When RP-phase Sr5Ti4O13 co-doped with 1 K at the Sr site and 1 Ta at the Ti site per 2 f.u. (energetically preferred among sampled configurations, mechanically free, C2 structure) is calculated with r2SCAN+rVV10 (remark: not checked against measurements), the O character of the VBM is 0.98 and the Ti contribution to the conduction band minimum is 0.95.

When a (111) superlattice of perovskite BaTiO3 and CaTiO3 (1 and 1 cation planes in turn, stress-free, space group R3) is calculated with r2SCAN+rVV10 (remark: not checked against measurements), the O character of the VBM is 0.98, the Ti contribution to the conduction band minimum is 0.88 and the O contribution to the conduction band minimum is 0.11.

We ran r2SCAN+rVV10 on the 8-formula-unit perovskite BaTiO3 cell containing 1 W in place of Ti and 1 vacant Ba site (lowest-energy configuration in the search, zero-stress geometry, symmetry R3m) (remark: not checked against measurements) and found that its O character of the VBM is 0.99, its Ti contribution to the conduction band minimum is 0.56, its W contribution to the conduction band minimum is 0.29 and its O contribution to the conduction band minimum is 0.14.

When Nb-substituted perovskite KTaO3 (2 Nb on Ta sites per 8 formula units) (Cm (No. 8), one SQS, σij = 0) is calculated with r2SCAN+rVV10 (remark: not checked against measurements), the O character of the VBM is 1, the Ta contribution to the conduction band minimum is 0.60, the Nb contribution to the conduction band minimum is 0.32 and the O contribution to the conduction band minimum is 0.05.

We ran r2SCAN+rVV10 on Zn-substituted perovskite BaZrO3 (1 Zn on Ba sites per 8 formula units) (unstressed P1 phase) (remark: not checked against measurements) and found that its O character of the VBM is 0.99, its Zr contribution to the conduction band minimum is 0.80, its O contribution to the conduction band minimum is 0.09, its Ba contribution to the conduction band minimum is 0.06 and its Zn contribution to the conduction band minimum is 0.05.